First-principles data

## one In atom on unsupported 1H-MoS2 monolayer at 4% biaxial tensile strain with a closest pair of S vacancies split between the two faces
RPBE on r2SCAN+rVV10 geometries results
remark: the same calculation in r2SCAN+rVV10 missed its lab check; the saddle is unconfirmed
saddle-point energy for passing through, measured from the free-atom limit: 0.22 eV
transition-state energy for passing through the sheet, relative to an adatom on the pristine sheet: 1.50 eV

## one Cl atom on free-standing monolayer h-BN with a four-atom hole (one N and its three neighbours) whose 6 rim atoms each carry one H
r2SCAN+rVV10 results
remark: r2SCAN+rVV10 missed the one such barrier measured
E(TS) − E(sheet) − E(free atom) for passage through the sheet: 0.35 eV
ETS for penetration relative to ½ Cl2: 1.64 eV
energy relative to an adatom on the pristine sheet, at the transition state for passing through: 0.99 eV

## free-standing 1H-MoS2 monolayer with one top-face S monovacancy and a single F atom on the sheet
HSE06-D3(BJ) on r2SCAN+rVV10 geometries results
remark: r2SCAN+rVV10 missed the one such barrier measured; bonds of the sheet break open; partly strain, at r2SCAN+rVV10's lattice constant
E(TS) − E(sheet) − E(free atom) for passage through the sheet: 1.73 eV
ETS for penetration relative to ½ F2: 2.49 eV
energy relative to an adatom on the pristine sheet, at the transition state for passing through: 2.86 eV

## single Cl atom on a pristine freestanding 1H-WSe2 monolayer
r2SCAN+rVV10 results
remark: r2SCAN+rVV10 missed the one such barrier measured; bonds of the sheet break open; new bonds form within the sheet
E(TS) − E(sheet) − E(free atom) for passage through the sheet: 5.74 eV
ETS for penetration relative to ½ Cl2: 7.02 eV

## single S atom on free-standing monolayer 1H-WSe2 with two Se vacancies, one per face, as close together as possible
RPBE-D3(0) on r2SCAN+rVV10 geometries results
remark: r2SCAN+rVV10 missed the one such barrier measured; bonds of the sheet break open; partly strain, at r2SCAN+rVV10's lattice constant
E(TS) − E(sheet) − E(free atom) for passage through the sheet: -3.30 eV
energy relative to an adatom on the pristine sheet, at the transition state for passing through: -1.61 eV

## one Zr atom on free-standing graphene with a divacancy rebuilt as three pentagons and three heptagons
HSE06+rVV10 on r2SCAN+rVV10 geometries results
remark: the same calculation in r2SCAN+rVV10 missed its lab check
saddle-point energy for passing through, measured from the free-atom limit: -0.22 eV
transition-state energy for passing through the sheet, relative to an adatom on the pristine sheet: 1.79 eV

## single Se atom on a pristine freestanding 1H-WS2 monolayer
rev-vdW-DF2 on r2SCAN+rVV10 geometries results
remark: r2SCAN+rVV10 missed the one such barrier measured; bonds of the sheet break open; new bonds form within the sheet; partly strain, at r2SCAN+rVV10's lattice constant
E(TS) − E(sheet) − E(free atom) for passage through the sheet: 5.65 eV

## one C atom on suspended monolayer h-BN with a tetravacancy from removing one N and its three nearest neighbours, its 6 edge atoms each passivated by one H
r2SCAN+rVV10 results
remark: not checked against measurements; roughly relaxed, and needn't be a minimum or a saddle
E − E_free atom with the atom fixed at the bottleneck of the widest channel: -0.02 eV